Compound & Space group & Theory & Result \\
\hline
TlSH & P21/m & r²SCAN+rVV10 & magnetic moment per atom 0.00 μB/atom \\
Rh$_{4}$Ca$_{3}$Ge$_{4}$ & I$\bar{4}$3m & LDA & average volume per atom 18.8 Å³/atom \\
Pa$_{2}$BiSbO$_{8}$ & I$\bar{4}$m2 & r²SCAN & average volume per atom 13.4 Å³/atom \\
MgSn(BO3)2 & R-3 & r²SCAN, averaged at 300 K & mean hole effective mass m$_{h}$* 3.42 m_0 \\